| Formula | System | Functional | Remark | Permeation energy barrier ΔE_perm (top of the easiest pathway through the glass, with the free gas as zero) [eV] | Diffusion activation energy ED (maximum along the most favourable pathway through the glass, measured from the most stable site) [eV] |
|---|---|---|---|---|---|
| amorphous SiO2 | one H2 molecule, at one cell's bottleneck, in a ring of 9 Si and 9 O atoms, centred 2.6 Å from the nearest atom of the undisturbed glass, closest contact H to O 2.39 Å | r²SCAN on r²SCAN+rVV10 geometries | not checked against measurements; a learned potential made the glass; one of the path's saddles is unconfirmed, so the barrier may be too low | 0.07 | 0.11 |